| Compound | Case | Functional | Remark | IR band intensity per simulation cell (electric field along the surface normal) [km/mol] |
|---|---|---|---|---|
| α-cristobalite SiO2(101) with 4.9 single silanols per nm² | band of the bend of OH bonded to Si (mixed with the Si-O stretch of OH bonded to Si; motion of the slab's own bonds; 2 modes per cell) at the reacting site before the step Ru(chd)(CO)3 → Ru(chd)(CO)2* + CO (chd = 1,3-cyclohexadiene), 1.6 nm² cell | rev-vdW-DF2 | not checked against measurements | 22 |